Simulation summary

TiP on CdSe(0001) / r2SCAN / interface energy: 0.37 J/m²